| compound | space group | case | theory | remark | result |
|---|---|---|---|---|---|
| HfP2Pd2 | P-3m1 | (11-20) slab, 3.9 Å thick film | LDA | - | density of states within about 0.2 eV of the Fermi level 0.628 states/eV per atom |
| MgLa2Cu4Si3 | P-4m2 | Ca substituting for Mg, 1 in 4 | PBEsol | - | substitution energy 0.72 eV |
| NiMoO4 | Cmcm | (110) surface, 14.1 Å film | r2SCAN+rVV10 | - | largest spin moment on one atom 1.715 μB |
| Mo2NbSe8W | Imm2 | V_Se^{×} (site 4 of 4), 24-atom cell, μ_i = μ_i(pure element) | GAM | doubtful: it includes the strain energy of another functional's geometry | formation energy 2.03 eV |
| Br3I3Mg2Mn | P1 | - | r2SCAN+rVV10 | doubtful | mean electron effective mass 1.64 electron masses |
| Sc5P4O | I4 | Ta substituting for Sc (13-fold site), 5% Ta | r2SCAN | - | density of states within about 0.4 eV of the Fermi level 0.269 states/eV per atom |
| MoS3SeW | Pmn2_1 | freestanding sheet, 1-layer slab | HSE06+D3 | - | calculated band gap 2.29 eV |
| Sc2InN3 | Pmmn | (100) surface, 9.6 Å film | r2SCAN+D3(BJ)+SOC | - | electron affinity 3.64 eV |
| NbSbSi | P4/nmm | - | PBEsol | - | volume 17.9 Å³ per atom |
| KNa2O4V | I-42m | (100) slab, 8.6 Å thick film | vdW-DF-cx | - | electron affinity 2.53 eV |
| Cr6Ti7 | R-3m | (10-11) slab, 12.3 Å thick film | HSE06 | doubtful: it includes the strain energy of another functional's geometry | surface energy 2.49 J/m² |
| Pt6Zn5Zr | C2/m | V_Pt^{×} (next to 4 Pt, 7 Zn and 1 Zr), 36-atom cell, μ_i = μ_i(pure element) | r2SCAN | - | formation energy 1.78 eV |
| Fe2O7Sr3 | I4/mmm | N_O (site 1 of 3), sublattice concentration 1/28 | optB88-vdW | doubtful: it includes the strain energy of another functional's geometry | substitution energy 3.91 eV |
| Au12Cu3Mn | P4/mmm | Au_Cu^{×} (site 2 of 2), calculated in a cell of 32 atoms | PBEsol | doubtful | density of states within about 0.4 eV of the Fermi level 0.365 states/eV per atom |
| Hf3Si | Pm-3n | Ta substituting for Hf, 1 in 24 | r2SCAN | - | substitution energy 0.12 eV |
| CN2NbZr2 | I4/mmm | - | r2SCAN-L | - | density of states within about 0.2 eV of the Fermi level 0.313 states/eV per atom |
| F8Ge2Zr | C2/m | O_F (site 3 of 3), sublattice concentration 1/32 | HSE06 | - | calculated gap between filled and empty levels 2.426 eV; net spin moment of the cell 1 μB; largest spin moment on one atom 0.207 μB |
| C4NbTaTi2 | R-3m | V_Ta^{×}, 32-atom cell, μ_i = μ_i(pure element) | r2SCAN | - | formation energy 6.46 eV |
| Y2MnSe3S | R-3m | - | PBEsol | - | net magnetic moment 0.71 μB per atom |
| Ba2IrO3 | Immm | (010) slab, 8.0 Å thick film | LDA | - | calculated band gap 0.00 eV |
| La3OSc | Pm-3m | V_La^{×}, 35-atom cell, μ_i = μ_i(pure element) | PBEsol | - | formation energy 2.38 eV |
| Al5Ba3 | P6_3/mmc | In_Al (3-fold site), sublattice concentration 1/20 | PBEsol | - | substitution energy -0.42 eV |
| Cd2SSe | I4_1/amd | (110) slab, 7.8 Å thick film | HSE06 | doubtful: this k-mesh is coarse for a metal | ionization potential 5.58 eV |
| Hf4N5Ti | I4/m | (100) slab, 14.1 Å thick film | PET-OMAD-S (machine-learned potential) | - | surface energy 1.99 J/m² |